Simulation summary

clean Cu(111) single-crystal surface, ordered monolayer of the thiol C7H8S (R-SH → RS* + ½ H2, R = benzyl), 3.64 × 10¹⁴ molecules/cm², 1 per cell; rev-vdW-DF2 (remark: not checked against measurements); work function of the bare surface 5.07 eV